First-principles data

Within rev-vdW-DF2, Al15Ag2NiTi3 (space group Cm) (remark: doubtful: it includes the strain energy of another functional's geometry) is found to have an energy of mixing from TiNiAl5 and TiAgAl5 in the R3m structure of 10.84 meV/atom.
The (11-20) surface of Hf2ZrTiN4 (space group R-3m) (4.7 Å film) was studied in optPBE-vdW, where its density of states within about 0.2 eV of the Fermi level equals 0.630 states/eV per atom.
A neutral Cd vacancy (site 3 of 3) in Cd3HgZn2Te6 (space group P3m1) (36-atom cell, from the pure elements) was studied in DFT (LDA) (remark: doubtful: it includes the strain energy of another functional's geometry), where its defect formation energy equals 2.08 eV.
Within DFT-HSE06, the ZnAg2Ca3 (110) surface (space group P4/mmm) (7.7 Å film) is found to have a calculated band gap of 0.00 eV.
the Au4Y2Mg3 (11-20) surface (space group P-3m1) (9.5 Å film) was studied in DFT-r2SCAN, where its work function equals 3.66 eV.
Within DFT-r2SCAN, LaPdZn (space group Pnma) is found to have a calculated band gap of 0.00 eV.
Within DFT (LDA), the Heusler SnCo2Ti (110) surface (4.2 Å film) is found to have a work function of 4.05 eV.
BiCaSrKO5 (space group Imm2) was studied in MACE-MPA-0 (machine-learned potential), where its energy of formation equals -2.06 eV/atom.